Simulation summary

- NaLi₃B₄C₄ (No. 187): WC density of states within about 0.4 eV of the Fermi level 0.047 states/eV per atom
- LiReO₃ (No. 161), neutral vacancy on the rhenium sublattice (V_Re), 40 atoms per supercell: HSE06 density of states within about 0.4 eV of the Fermi level 0.252 states/eV per atom
- Ta₅VPt₂ (No. 115), aluminum dopant on a platinum site (Al_Pt), 1 of 8 replaced: r2SCAN+D3(BJ)-ATM density of states within about 0.4 eV of the Fermi level 0.788 states/eV per atom, spin polarisation near the Fermi level 9.77 %, net spin moment of the cell 3.597 μB, largest spin moment on one atom 1.158 μB
- Cs3Ag3AsP (R3m): PBEsol hole mass (harmonic mean over directions) 1.030 m_e, shear modulus (Hill average) 8.15 GPa, Young's modulus (Hill average) 21.83 GPa, highest zone-centre vibration of the computed cell 302.9 cm⁻¹, energy of mixing from Cs3Ag3P2 and Cs3Ag3As2 in the R-3m structure 0.667 meV/atom, Poisson's ratio (Hill average) 0.339